MACE-MPA-0 (machine-learned potential) predicts that OsCoNiSi6 (osmium cobalt nickel silicide) in No. 156 (remark: without LO-TO splitting) has a highest zone-center phonon frequency of 352 cm-1.